{"compound": "MnVReO7", "space_group": "R3", "method": "r2SCAN+U", "lower of the donor d fraction at the top of the valence band and the acceptor d fraction at the bottom of the conduction band [%]": 7}
{"compound": "rhombohedral Fe2Mo3O8", "space_group": "#160", "method": "r2SCAN+U", "lower of the donor d fraction at the top of the valence band and the acceptor d fraction at the bottom of the conduction band [%]": 63}